Calculated properties

compound; symmetry; functional; remark; highest zone-center phonon frequency [cm⁻¹]
Ta2NbSn2; P4/mbm; HISS; without LO-TO splitting; 265
Ti4Cr; I4/m; DFT (r2SCAN); without LO-TO splitting; 275